Calculated properties

cubic ZnTe / an optimally tuned hybrid (PBE-based) / tuned share of exact exchange at short range: 31.0 % / spread of the Wannier function that it's tuned on: 3.54 Å²